DFT results

[r2SCAN+rVV10] GdInI [P-3m1]: V/N = 33.3 Å³/atom
[r2SCAN+rVV10] CaGa2Te2Br2 [P3m1], no spin: V/N = 31.2 Å³/atom
[r2SCAN+rVV10] TlNbS3 [Pnma]: V/N = 22.9 Å³/atom
[PBE] LiSr2Mg2N3 [P63/mmc]: V/N = 14.7 Å³/atom
[r2SCAN+U+rVV10] Ni(OH)3·H2O [Pc]: V/N = 6.4 Å³/atom
[HSE06] Sc2O2S [P63/mmc]: calculated Eg = 3.15 eV
[HSE06] MgBe2O3 [Cmc21]: calculated min. direct gap = 7.21 eV
[r²SCAN] CaNpF5 [Cc]: ΔHf = -4.15 eV atom⁻¹
[r²SCAN] ScMn2Ge2 [I4/mmm]: ΔHf = -0.45 eV atom⁻¹
[r2SCAN+U] AlCr2VO6 [R3]: mass density = 4.84 g/cm³, decomposition energy (negative if stable) = 21 meV per atom
[an optimally tuned hybrid with spin-orbit coupling] Cs2PbCl6 [Fm-3m]: calculated Eg = 3.84 eV
[r²SCAN] AgAsTeO6 [R3]: V/N = 13.8 Å³/atom
[r²SCAN] LiCuS [P4/nmm]: calculated min. direct gap = 1.62 eV
[PBE] EuPtAu [Pnma]: site magnetic moment (max.) = 6.60 μ_B, saturation magnetization = 1.18 T, absolute value of the spin polarization at EF = 83 %, lowest energy among non-FM spin configurations, referenced to FM = 1 meV per magnetic atom
[r²SCAN] Hf3Nb2Ir3 [P63/mcm]: V/N = 18.1 Å³/atom
[PBE] U2Co5B4 [Fmmm], compare: mixture: PBE band gap = 0.00 eV
[HSE06] Ba4HfSb2Se2S [R3m]: ΔHf = -1.72 eV atom⁻¹
[HSEsol] CsZn4P3 [P4/mmm]: ΔHf = -0.39 eV atom⁻¹
[r²SCAN] Sc2TiRh5Al2 [R-3m]: ΔHf = -1.09 eV atom⁻¹
[PBE] W3BC4 [R3m]: mass density = 13.00 g/cm³, decomposition energy (negative if stable) = 351 meV per atom, cohesive energy = 7.68 eV atom⁻¹, total DOS at the Fermi energy = 0.63 per eV per atom
[PBE] Er2WOs3 [P63/mmc]: ΔHf = -0.30 eV atom⁻¹
[r²SCAN] Cd2Ti4N3 [R-3m]: compression modulus = 162 GPa
[r²SCAN] MgCo2Sn [I4/mmm]: mass density = 7.56 g/cm³, cohesive energy = 3.57 eV atom⁻¹, total DOS at the Fermi energy = 0.237 per eV per atom
[r²SCAN] Na15U2P3 [R-3m] (remark: the magnetic order is undecided): net spin moment = 0.23 μ_B/atom